Calculated properties

[PET-OMat-S (machine-learned potential)] W2MoVTe8 (space group P3m1), neutral Te vacancy (site 2 of 8), 36-atom cell, from the pure elements (remark: doubtful: it includes the strain energy of another functional's geometry): formation energy E_f = 0.79 eV
[r2SCAN] Zn3Ga2Se6 (space group No. 146), neutral gallium monovacancy (VGa) (site 2 of 2), 44-atom cell, chemical potentials of the pure elements: formation energy E_f = 4.63 eV
[PBEsol] ZrFe6P4 (space group P-6m2), neutral P-on-Fe antisite (11-fold site), 33-atom cell, from the pure elements: formation energy E_f = 2.21 eV
[PET-OMAD-S (machine-learned potential)] Hf3Zr2C2N3 (space group No. 8), neutral zirconium monovacancy (VZr) (next to 3 C and 3 N), 30-atom cell, chemical potentials of the pure elements: formation energy E_f = 5.62 eV